| compound | space group | case | theory | remark | result |
|---|---|---|---|---|---|
| anatase TiO2 co-doped with 1 Gd on Ti and 1 F on O sites per 16 formula units | - | lowest arrangement found, stress-free, space group Pm | DFT (PBEsol) | not checked against measurements; functionals give different space groups | frequency of the lowest optical mode at Γ in the 48-atom cell without LO-TO splitting 41 cm⁻¹; highest Γ-point optical phonon frequency (48-atom cell, without LO-TO splitting) 827 cm⁻¹ |
| amorphous In-Ga-Zn oxide (In:Ga:Zn = 10:1:1) | - | O atom (bonded to 2 In and 1 Ga; 2.68 Å from the defect) at interstitial H (charge +1; as a hydroxyl; nearest metals In at 2.7 Å, In at 2.7 Å, In at 2.9 Å, Zn at 3.1 Å and In at 3.1 Å) | DFT (r2SCAN) | such values missed their lab check; a learned potential made the glass | ¹⁷O QCC (C_Q) -4.09 MHz; ηQ 0.47 |
| low-density amorphous InGaZnO4 (4.75 g/cm³) | - | Zn atom (bonded to 4 O; 3.97 Å from the defect) at an O vacancy (charge +2; the missing O was bonded to 2 In and 1 Ga; nearest metals Ga at 2.1 Å, In at 2.3 Å, In at 3.2 Å, In at 3.2 Å and Zn at 4.0 Å) | DFT (r2SCAN) | not checked against measurements; a learned potential made the glass; includes a lasting rearrangement of the glass; without the cell's charged background, about 0.2 eV higher per unit of positive charge; with the core hole its sign may differ | initial-state Zn 1s core-level binding energy shift relative to the Zn average in the defect-free film -0.17 eV; Zn 1s binding energy shift in the initial-state approximation, relative to the same atom without the defect 0.05 eV |
| ordered ZnSe0.25S0.75 | P-43m | Mo interstitial defect, an ordered alloy, with the pure elements as reservoirs | hybrid DFT (HSE06) | a lower state may be missing; a hybrid suits this metal reservoir poorly; not checked against measurements | formation energy with the Fermi level at midgap 3.84 eV; q minimizing the formation energy E_f(q) at EF = Eg/2 above the VBM 2 e; ΔEf(q = +3) with the Fermi energy at the VBM 0.07 eV; ΔEf(q = +2) with the Fermi energy at the VBM 0.80 eV; ΔEf(q = +1) with the Fermi energy at the VBM 2.43 eV; ΔEf(q = 0) with the Fermi energy at the VBM 4.98 eV |
| O_i near the a-Al2O3/a-InGaZn4O7 interface | - | 4.4 Å into the amorphous Al2O3 from interface 1, bonded to 3 Al at charge +2, bonded to 4 Al at charge -2 | hybrid DFT (HSE06) | one site in one model; a metastable level; the defect moves or rebonds away from this site; this method missed its lab check | defect level (0/-1) above EV of a-InGaZn4O7 2.31 eV; CTL (0/-1) depth below the a-InGaZn4O7 CBM 0.17 eV; defect level (0/-1) above EV of a-Al2O3 2.28 eV; CTL (0/-1) depth below the a-Al2O3 CBM 3.16 eV |
| hydroxylated Al2O3(0001) of the α phase, with 15.3 bridging OH groups per nm² | - | reaction O-H* + O-Al(NMe2)2* → (O)2Al(NMe2)* + HNMe2 (later ligand exchange; following O-H* + Al(NMe2)3 → O-Al(NMe2)2* + HNMe2; the grafted Al is bonded to one O and one OH of the surface), 1.37 nm² cell | RPBE//r2SCAN+rVV10 | r2SCAN+rVV10 missed its lab check on barriers; the path ends above the lowest product, and the step's own rise may be far lower | maximum rise in energy from any state to a later one on the full reaction and desorption profile 0.29 eV |
| GaN(10-10) terminated by one NH2 per top Ga and one H per top N, loaded with 2.0 HF/nm² | - | 0.99 nm² cell | RPBE//r2SCAN+rVV10 | - | modification-induced vacuum level shift, measured against the potential deep inside the slab 0.24 eV |
| 4H-SiC | - | defect pair of N substituting for C and O substituting for C, on the hexagonal site of C and the quasi-cubic site of C, net spin 1 μB at charge 0 and 0 μB at charge -1, in a metastable form at charge 0 | r2SCAN + one-dimensional multiphonon theory with HSE06 coupling | one charge is never the lowest (negative U); it has rearranged away from the named sites; one vibration describes it poorly; such values missed their lab check badly, and real capture can be far faster | electron capture cross-section σn at 300 K via direct multiphonon emission, defect charge q = 0 before capture 1.3e-17 cm² |
| CH3OH(ads) → CH3O(ads) + H(ads) on Ru(0001) at a CO precoverage of 9.8 nm⁻² | - | 1.02 nm² cell | harmonic transition-state theory on rev-vdW-DF2 | this method missed its lab check on clean surfaces' barriers; the barrier may be too high, as the path starts above the reactants' lowest state; any barrier to entering the layer is left out | log10(reaction probability per collision from the gas) at 300 °C, site blocking by the layer ignored -3.4 |
| Al(N(CH3)3) adsorbed on Rh(111) precovered with 9.9 AlCl per nm² | - | 1.01 nm² cell | rev-vdW-DF2 | the surface itself rearranges; the layer rearranges into a higher form than its reference, and a lower one may exist; an adsorbed state may be short-lived | Bader charge on the adsorbate (net) 2.11 e; change in work function due to adsorption -1.54 eV |
| a-Ga-Zn-O (cation ratio Ga:Zn = 2:1) | - | O atom (bonded to 2 Ga and 2 Zn; to 2 Ga and 1 Zn without the defect; 2.64 Å from the defect) at interstitial H (charge -1; as H on metal; nearest metals Ga at 1.6 Å, Ga at 2.5 Å, Zn at 2.6 Å, Ga at 2.9 Å and Ga at 3.1 Å) | DFT (r2SCAN) | such values missed their lab check; a learned potential made the glass; usually not the lowest form at this charge | ¹⁷O QCC (C_Q) 3.55 MHz; ηQ 0.88 |
| cobalt silicide CoSi2 | Fm-3m | vacancy-mediated migration of Ni, starting from Ni on Si's site and a vacancy of Si, whose lowest pair has Ni moved to Co's site | RPBE on r2SCAN geometries | the same calculation in r2SCAN missed its lab check; an upper bound; a lower path may be missing | Q at fixed vacancy concentration 1.27 eV |
| reaction Al(CH3)2Cl* → Al(CH3)2* + Cl* on Al-terminated γ-TiAl(110) precovered with 4.4 N(CH3)2 per nm² | - | 1.37 nm² cell | RPBE//rev-vdW-DF2 | the saddle has no imaginary mode on a rigid slab; the layer rearranges into a higher form than its reference, and a lower one may exist; it binds differently on the clean surface | ΔEa,app (covered − clean), with gas-phase reference states 2.33 eV |
| one Cr atom on free-standing monolayer 1H-MoS2 with one S vacancy in the upper face, at 2% biaxial tension | - | where it lands from above, in a periodic sheet of 80 atoms | HSE06+rVV10 on r2SCAN+rVV10 geometries | - | top filled electronic level, measured from the vacuum level on the side where the atom sits -5.93 eV; E_LUMO − E_vac (atom side) -4.73 eV |
| ferroelectric orthorhombic HfO2 | - | defect pair of C substituting for O and a H interstitial defect, charge +3, at a 3-fold site of O, C1 symmetry, local vibrational mode: the 3rd highest of 5, a bend or wag of H across its bond to C | DFT (r2SCAN) | - | wave number within the harmonic approximation 1203 cm⁻¹; ω_harm (¹²C → ¹³C at the defect's C) 1194 cm⁻¹ |
| monoclinic ZrO2 | P21/c | La on Zr's site, charge +2, spin 3/2, about C1 symmetry, nucleus: Zr with 7 O at 2.01 to 2.35 Å, 7.51 Å from the atom with the most spin | DD-PBE0 on HSE06 geometries | a lower, rearranged state exists; the isotropic part lacks core polarization | axial hyperfine parameter b of ⁹¹Zr (defined by A∥ = a + 2b) -0.44 MHz |
| otherwise hydrogen-terminated Si(110) surface | - | band of the symmetric C-H stretch of CH3 bonded to Si (one mode per cell) at the reacting site after the step SiH3CH3(g) → SiH2CH3* + H* (at two bonded surface atoms (bare Ge and bare Ge)), 1.3 nm² cell | DFT (PBEsol) | not checked against measurements; the product may have lower forms; rough, from few k-points | per-cell infrared absorption intensity summed over x and y in the surface plane 1.1 km/mol |
| TiO2(001) (anatase, hydroxylated, terminal OH at 4.7 nm⁻²) | - | O atom (in C6H18N3O3Ti; bonded to H and O; donating an H bond to O) of the adsorbed product of the step O-Ti(NMe2)3* + O3 → O-Ti(NMe2)2(NMeCH2-OOOH)* (earlier: Ti(NMe2)4 binds at O-H and loses NMe2 as HNMe2), coverage 0.78 per nm² | r2SCAN on r2SCAN+rVV10 geometries | the real surface's full reconstruction is left out; the product may have lower forms | ground-state q_Bader(O) -0.62 e |
| a shorted capacitor of wurtzite Zn0.67Mg0.33O (0001) between Mo(110) electrodes | - | 8 cation planes thick, ordered alloy with zigzag chains of the rarer cation, bcc Mo strained to fit the film, single domain | RPBE on r2SCAN+rVV10 geometries | not checked against measurements; the electrode is strained by up to 5.3%; an interface reacted; carriers spilled into the film in r2SCAN+rVV10, so barriers and fields reflect a pinned band edge, not the interface | out-of-plane electric field in the film (negative when opposite to the polarization) 3.0 MV/cm |
| amorphous SiO2 with 2.1 OSiMe3 and 2.1 OH per nm² | - | one impact of a neutral 25 eV Ar atom, incident along the normal, on a line that passes 1.65 Å from H 1.5 Å above the top and 0.92 Å from O 1.2 Å below the top, slab at 0 K | RPBE on r2SCAN geometries | not checked against measurements; one trajectory, not a mean; a learned potential made the glass | energy of the relaxed slab containing the Ar, plus the ejecta at rest, minus that of the untouched slab and the free projectile 2.92 eV |
| GaAl3P4 | P-43m | interstitial Cr, an ordered alloy | DFT (r2SCAN) | - | QTAIM charge of the Cr atom with the defect in the +2 charge state 0.95 e; QTAIM charge of the Cr atom with the defect in the +1 charge state 0.78 e; QTAIM charge of the Cr atom with the defect in the 0 charge state 0.71 e |
| protonolysis reaction SnCl2(g) + PH3(g) → Sn(PH2)Cl(g) + HCl(g) | - | - | ωB97X-D3(BJ) | - | Δ‡S at 298 K and 1 bar (singlet PES, referenced to separated reactants) -143.1 J/(mol K); zero-point energy of the singlet transition state relative to the separated reactants -3.5 kJ mol⁻¹ |
| aqueous oxidation of the Ge-Ge bond of GeH2-Ge on an edge of a ten-atom cage cut from germanium and capped with H, as on a (100) face (a cluster model of germanium) by H2O2 | - | 3 further explicit waters, etchant at 1 mol/L, one-step oxidation | ωB97M-V/C-PCM//B3LYP-D4 | this method missed its lab check | complexation free energy at 25 °C (reactant complex minus separated reactants) 40.7 kJ mol⁻¹; Gibbs free energy of the product complex relative to the separated reactants at 25 °C -292.6 kJ mol⁻¹ |
| Ru-Al compound RuAl | Pm-3m | Nb substituting for Al | PBEsol on r2SCAN geometries | not checked against measurements | heat of solution of niobium (references: bulk Nb and bulk Al) -0.12 eV |
| interstitial Zn near the interface of amorphous Al2O3 on amorphous InGa3Zn2O8 | - | 0.7 Å into the amorphous InGa3Zn2O8 from interface 2, bonded to 4 O at charge +2 | hybrid DFT (HSE06) | one site in one model | integrated spin density in charge state +2 0.00 Bohr magnetons; nearest-neighbor distance of the Zn atom, to O, charge state +2 1.982 Å; IAO partial charge on Zn (charge state +2) 1.53 e |
| I-Ge(100) surface (2×1, 1 I on each dimer atom) | - | etch step (*Ge)2(*GeI)GeI + HI(g) → (*Ge)2GeI2 + *GeHI (HI breaking the Ge-Ge dimer bond), 1.28 nm² cell | r2SCAN+rVV10 | its k-points omit Γ, so the gap may be too wide | slab HOMO energy vs. vacuum before the reaction step -5.55 eV; slab conduction band minimum (CBM) including surface states, relative to vacuum, before reaction -4.42 eV |
| InF3(01-12) | - | reaction In* + 3 F* + 2 N2H4(g) → In vacancy + InF3(N2H4)2(g) at a top In atom (originally bonded to 6 F), 1.17 nm² cell | HSE06-D3(BJ)//r2SCAN+rVV10 | not checked against measurements | energy of the overall reaction per atom removed 2.12 eV |
| the reaction H2O2* → OOH* + H* on Mo(110) precovered with 1.7 PhEt per nm² | - | 1.75 nm² cell, PhEt: ethylbenzene | optB88-vdW//rev-vdW-DF2 | the same calculation in rev-vdW-DF2 missed its lab check on clean surfaces' barriers; the search may have missed a lower arrangement of the layer; only an estimate, as no saddle converged; a reactant or product has no intact minimum; the clean surface's cell may differ in width; the clean surface's value is doubtful | ΔEa,app (covered − clean), with gas-phase reference states 0.14 eV |
| Al in place of one Ta atom 3.7 Å below the N-terminated ε-TaN(10-11) surface | - | - | rev-vdW-DF2 | - | Al height above the topmost atoms of the clean surface -3.70 Å; shift of Al from its lattice site 0.01 Å; closest aluminum–nitrogen contact distance 2.08 Å; Bader charge of the aluminum atom 2.37 e; maximum host-atom displacement 0.07 Å |
| CH3C(CH2)NH2* → CH2C(CH2)NH2* + H*, Al/Cu-terminated η2-CuAl(001), axes b < c < a | - | - | harmonic transition-state theory on optB88-vdW//rev-vdW-DF2 | the same calculation in rev-vdW-DF2 missed its lab check on barriers | base-10 logarithm of the forward reaction rate constant in s⁻¹ at 200 °C 0.1; base-10 logarithm of the forward reaction rate constant in s⁻¹ at 300 °C 2.5; base-10 logarithm of the forward reaction rate constant in s⁻¹ at 400 °C 4.1; log10 of the reverse rate constant in s⁻¹ at 300 °C, per site at unit coverages 3.0; log₁₀ of the surface reaction probability per collision from the gas phase at 300 °C 0.0 |
| an As dangling bond (backed by three Ga) near the interface of HfO2 on GaAs(110) | - | 1.3 Å into the GaAs from interface 1, the upper (110) face of GaAs against HfO2, total charge +1, reaction: As-H + H in a bond of the channel → bare As + H2 | r2SCAN + harmonic transition-state theory | one path at one site in one model; the bonds that change differ from those named; only H's modes are counted; no tunnelling; not checked against measurements | deuterium kinetic isotope effect (kH/kD) on the forward rate constant at 125 °C 3.4; deuterium kinetic isotope effect (kH/kD) on the forward rate constant at 400 °C 2.2 |
| abstraction WOF4(g) + SiH3(g) → WOF3(g) + SiH3F(g) | - | - | ωB97X-D3(BJ) | - | first reactant's reacting W–F bond length 1.85 Å; Mayer bond order in reactant 1 of the W–F bond involved in the reaction 1.02; W partial charge in the first reactant (Hirshfeld scheme) 1.01 e |